DFT results

Zr6RuIn2 (space group P-62m) by DFT-r2SCAN -> CIELAB lightness L* 76, redness (a*) 0.00, CIE 1976 b* coordinate 0.00, C*ab 0.00
tetragonal Hf2 Mn1 Ru1 (space group P4/mmm) by DFT-r2SCAN -> CIELAB lightness L* 74, redness (a*) 1, CIE 1976 b* coordinate 0.00, C*ab 1
tetragonal Ag1 Pd2 Zr2 (space group P4/mbm) by DFT-r2SCAN -> CIELAB lightness L* 76, redness (a*) -3, CIE 1976 b* coordinate 2, C*ab 3
Mg3PdPt2 (space group P4/mmm) by DFT-r2SCAN -> CIELAB lightness L* 83, redness (a*) 4, CIE 1976 b* coordinate 2, C*ab 4
Sr3Ga3Al2 (space group Cmcm) by DFT-r2SCAN -> CIELAB lightness L* 79, redness (a*) 1, CIE 1976 b* coordinate -3, C*ab 4
monoclinic H7 Ta1 Yb1 (space group P21/m) by DFT-r2SCAN -> CIELAB lightness L* 52, redness (a*) 2, CIE 1976 b* coordinate 4, C*ab 4
tetragonal Ag1 Ga3 La2 Zn4 (space group P-4m2) by DFT-r2SCAN -> CIELAB lightness L* 79, redness (a*) -2, CIE 1976 b* coordinate 2, C*ab 3
LaYCu2 (space group Amm2) by DFT-r2SCAN -> CIELAB lightness L* 78, redness (a*) 2, CIE 1976 b* coordinate 8, C*ab 9
rhombohedral Ga1 Ir4 Sc3 (space group R-3m) by DFT-r2SCAN -> CIELAB lightness L* 76, redness (a*) 1, CIE 1976 b* coordinate 11, C*ab 11
tetragonal Ni9 Si1 Ti2 (space group P4/mmm) by DFT-r2SCAN -> CIELAB lightness L* 83, redness (a*) 2, CIE 1976 b* coordinate -1, C*ab 2
NbNi4Pt (space group F-43m) by DFT-r2SCAN -> CIELAB lightness L* 83, redness (a*) 1, CIE 1976 b* coordinate 0.00, C*ab 1
hexagonal Ca1 Pt1 Sb1 (space group P-6m2) by DFT-r2SCAN -> CIELAB lightness L* 68, redness (a*) -4, CIE 1976 b* coordinate -1, C*ab 4
tetragonal Nb1 P2 Si2 Ti1 (space group P4mm) by DFT-r2SCAN -> CIELAB lightness L* 75, redness (a*) 0.00, CIE 1976 b* coordinate -4, C*ab 4
La3Pd4Ag2 (space group C2/m) by DFT-r2SCAN -> CIELAB lightness L* 74, redness (a*) 4, CIE 1976 b* coordinate 4, C*ab 5
PdTi4S8 (space group R-3m) by DFT-r2SCAN -> CIELAB lightness L* 68, redness (a*) -4, CIE 1976 b* coordinate 0.00, C*ab 4
orthorhombic B3 Ru2 Sc1 (space group Cmcm) by DFT-r2SCAN -> CIELAB lightness L* 78, redness (a*) -2, CIE 1976 b* coordinate 0.00, C*ab 2